Computed values

Q: What does a collision-limit estimate on r²SCAN-D4//PBE0-D3(BJ) with Lindemann falloff give for the gas-phase reaction CH3C(CH2)NC(CH3)NC(CH3)CH3 → CH3C(CH2)NCCH3 + CH3C(CH3)N (remark: not checked against measurements)?
A: The upper bound on the rate constant as log10(k/s⁻¹), 300 °C, 100 Pa N2 is -7.9.

Q: What does RPBE//r²SCAN+rVV10 give for the reaction AsH2* → AsH* + H* (decomposition of an adsorbed fragment; the group's H moves to a surface Ge atom that is three or more bonds from its site, and its As atom bonds to a surface Ge atom that is two bonds from its site) at the two atoms of one dimer (Ge-AsH2 and Ge-H) on otherwise bare Si(001)-2×1 with a single-atomic-layer Ge termination (surface cell area 2.36 nm²) (remark: r2SCAN+rVV10 missed its lab check on barriers; a lower path may exist; other bonds change too; the saddle covers only part of the step)?
A: The forward reaction barrier, E_a,fwd is 1.99 eV.